Simulation summary

monoclinic Cs2Mg2Zn6As3P3 (C2, #5) by DFT-r2SCAN -> E_f -0.52 eV per atom